Computed values

With PBEsol, we obtain for diffusion of the pair of substitutional Cu and a vacancy on Al sites along the Σ5 (210)[001] symmetric tilt grain boundary in L12 Al3Sc (remark: not checked against measurements) a segregation energy from the same defect in bulk Al3Sc (negative if bound) of -1.47 eV.